Calculated properties

Task: estimate the DFT (LDA) result for monoclinic (P21/c) ZrO2 with La on 12.5% of the cation sites and W on 6.25% of the cation sites (stress-free, one quasi-random Zr26La4W2O64 cell) (remark: not checked against measurements; the monoclinic phase is strongly distorted).
Answer: ΔE relative to the polar Pca2_1 phase -18.4 meV per formula unit

Q: What does HSE06 on r²SCAN+rVV10 geometries give for antipolar orthorhombic (Pbca) Hf0.5Zr0.5O2 with Ho on 6.25% of the cation sites and compensating vacancies on 1.56% of the O sites (stress-free, one quasi-random Hf15Zr15Ho2O63 cell) (remark: not checked against measurements)?
A: The ΔE relative to the polar Pca2_1 phase is -6.6 meV per formula unit.

Task: estimate the DFT-PBEsol result for Si/Ce co-doped tetragonal Hf0.5Zr0.5O2 (P42/nmc) with 6.25% Si and 6.25% Ce on the cation sites (no applied stress, one SQS realization with cell contents Hf14Zr14Si2Ce2O64) (remark: the same calculation in r2SCAN+rVV10 missed its lab check; the tetragonal cell is distorted, and is tetragonal only on average).
Answer: ΔE relative to the polar Pca2_1 phase -61.3 meV per formula unit

Task: estimate the DFT-PBEsol result for t-phase HfO2 (P42/nmc) with 6.25% Pr (cation-site basis) and 1.56% compensating O vacancies (O-site basis) (no applied stress, one SQS realization with cell contents Hf30Pr2O63) (remark: the same calculation in r2SCAN+rVV10 missed its lab check; the tetragonal cell is distorted, and is tetragonal only on average).
Answer: ΔE relative to the polar Pca2_1 phase 28.4 meV per formula unit

Q: What does DFT (LDA) give for tetragonal (P42/nmc) HfO2 with S on 1.56% of the anion sites (stress-free, Hf32O63S cell) (remark: the same calculation in r2SCAN+rVV10 missed its lab check; the tetragonal cell is distorted, and is tetragonal only on average)?
A: The ΔE relative to the polar Pca2_1 phase is 73.9 meV per formula unit.

Q: What does HSE06 on r²SCAN+rVV10 geometries give for ZrO2 in the tetragonal P42/nmc structure with La replacing 6.25% of the cations and Cl replacing 3.12% of the anions (no applied stress, one SQS realization with cell contents Zr30La2O62Cl2) (remark: the same calculation in r2SCAN+rVV10 missed its lab check; the tetragonal cell is distorted, and is tetragonal only on average)?
A: The ΔE relative to the polar Pca2_1 phase is 12.2 meV per formula unit.

Task: estimate the DFT (r2SCAN) result for antipolar orthorhombic (Pbca) Hf0.25Zr0.75O2 with Sc on 12.5% of the cation sites and compensating vacancies on 3.12% of the O sites (stress-free, one quasi-random Zr21Hf7Sc4O62 cell) (remark: not checked against measurements).
Answer: ΔE relative to the polar Pca2_1 phase -4.8 meV per formula unit

Q: What does HSE06 on r²SCAN+rVV10 geometries give for Zn/W co-doped tetragonal ZrO2 (P42/nmc) with 3.12% Zn and 3.12% W on the cation sites (no applied stress, one SQS realization with cell contents Zr30ZnWO64) (remark: the same calculation in r2SCAN+rVV10 missed its lab check)?
A: The ΔE relative to the polar Pca2_1 phase is 12.6 meV per formula unit.

Task: estimate the DFT (LDA) result for the antipolar Pbca phase of HfO2 with 3.12% of the cations replaced by La, another 3.12% by Y and 1.56% of the O atoms removed for charge compensation (no applied stress, one SQS realization with cell contents Hf30LaYO63) (remark: not checked against measurements).
Answer: ΔE relative to the polar Pca2_1 phase -16.4 meV per formula unit

Task: estimate the HSE06 on r²SCAN+rVV10 geometries result for centrosymmetric orthorhombic (Pbcn) HfO2 with Sc dopants on 9.38% and P dopants on 9.38% of the metal sites (no applied stress, one SQS realization with cell contents Hf26Sc3P3O64) (remark: not checked against measurements).
Answer: ΔE relative to the polar Pca2_1 phase 39.0 meV per formula unit

Q: What does DFT (r2SCAN) give for tetragonal (P42/nmc) Hf0.5Zr0.5O2 with Sr on 3.12% of the cation sites and Ta on 6.25% of the cation sites (stress-free, one quasi-random Zr15Hf14Ta2SrO64 cell) (remark: the same calculation in r2SCAN+rVV10 missed its lab check; the tetragonal cell is distorted, and is tetragonal only on average)?
A: The ΔE relative to the polar Pca2_1 phase is 35.0 meV per formula unit.

Task: estimate the r²SCAN+rVV10 result for antipolar o-HfO2 (Pbca) with 9.38% of cation sites occupied by Al and 9.38% by V (no applied stress, one SQS realization with cell contents Hf26Al3V3O64) (remark: not checked against measurements).
Answer: ΔE relative to the polar Pca2_1 phase 33.4 meV per formula unit

Task: estimate the DFT-PBEsol result for tetragonal ZrO2 (P42/nmc) doped with carbon on 3.12% of the anion sites, charge-balanced by oxygen vacancies on 3.12% of the O sites (Zr32C2O60 supercell, cell shape and volume relaxed to zero stress) (remark: the same calculation in r2SCAN+rVV10 missed its lab check).
Answer: ΔE relative to the polar Pca2_1 phase -9.2 meV per formula unit

Q: What does DFT (r2SCAN) give for Hf0.5Zr0.5O2:La,H (antipolar Pbca, La = 6.25% of cations, H = 3.12% of anions) (no applied stress, one SQS realization with cell contents Hf15Zr15La2O62H2) (remark: not checked against measurements)?
A: The ΔE relative to the polar Pca2_1 phase is -6.0 meV per formula unit.

Q: What does HSE06 on r²SCAN+rVV10 geometries give for monoclinic (P21/c) Hf0.5Zr0.5O2 with Ta on 12.5% of the cation sites and N on 6.25% of the anion sites (stress-free, one quasi-random Hf14Zr14Ta4O60N4 cell) (remark: not checked against measurements)?
A: The ΔE relative to the polar Pca2_1 phase is -79.4 meV per formula unit.

Q: What does HSE06 on r²SCAN+rVV10 geometries give for tetragonal (P42/nmc) Hf0.5Zr0.5O2 doped with Si on 6.25% of the cation sites, plus uncompensated vacancies on 1.56% of the O sites (no applied stress, one SQS realization with cell contents Hf15Zr15Si2O63) (remark: the same calculation in r2SCAN+rVV10 missed its lab check; the tetragonal cell is distorted, and is tetragonal only on average)?
A: The ΔE relative to the polar Pca2_1 phase is -12.5 meV per formula unit.

Task: estimate the r²SCAN+rVV10 result for Hf0.25Zr0.75O2 + 6.25 at.% Gd (cation basis), orthorhombic Pbca, antipolar, with 1.56% of O sites empty to balance the dopant charge (no applied stress, one SQS realization with cell contents Zr23Hf7Gd2O63) (remark: not checked against measurements).
Answer: ΔE relative to the polar Pca2_1 phase -10.7 meV per formula unit

Q: What does HSE06 on r²SCAN+rVV10 geometries give for antipolar o-Hf0.5Zr0.5O2 (Pbca) with 6.25% of cation sites occupied by Ge and 6.25% by Ce (no applied stress, one SQS realization with cell contents Hf14Zr14Ge2Ce2O64) (remark: not checked against measurements)?
A: The ΔE relative to the polar Pca2_1 phase is 21.7 meV per formula unit.

Q: What does DFT (r2SCAN) give for monoclinic Hf0.5Zr0.5O2 (P21/c) alloyed with Mg and W at 3.12% and 3.12% of the metal sites, respectively (no applied stress, one SQS realization with cell contents Hf15Zr15MgWO64) (remark: not checked against measurements)?
A: The ΔE relative to the polar Pca2_1 phase is -52.5 meV per formula unit.

Q: What does r²SCAN+rVV10 give for t-phase Hf0.25Zr0.75O2 (P42/nmc) with 6.25% Mg (cation-site basis) and 3.12% compensating O vacancies (O-site basis) (no applied stress, one SQS realization with cell contents Zr23Hf7Mg2O62) (remark: this method missed its lab check)?
A: The ΔE relative to the polar Pca2_1 phase is -5.4 meV per formula unit.

Task: estimate the DFT (LDA) result for monoclinic (P21/c) Hf0.25Zr0.75O2 with Y on 6.25% of the cation sites and compensating vacancies on 1.56% of the O sites (stress-free, one quasi-random Zr23Hf7Y2O63 cell) (remark: not checked against measurements).
Answer: ΔE relative to the polar Pca2_1 phase -31.5 meV per formula unit

Q: What does DFT (LDA) give for t-phase HfO2 (P42/nmc) with 6.25% Tb (cation-site basis) and 1.56% compensating O vacancies (O-site basis) (no applied stress, one SQS realization with cell contents Hf30Tb2O63) (remark: the same calculation in r2SCAN+rVV10 missed its lab check)?
A: The ΔE relative to the polar Pca2_1 phase is 25.0 meV per formula unit.